Computed values

Within r²SCAN, Ti3Zn2O8 (Pc, #7) is found to have a net magnetic moment of 0.00 μB per atom.